Calculated properties

crystal; symmetry; case; functional; energy relative to the unstrained cell [meV/atom]; uniaxial stress, positive in tension [GPa]
Ba3ZrTi2O9; Pmm2; +2% uniaxial strain along [001]; DFT (PBEsol); 2.159; 2.634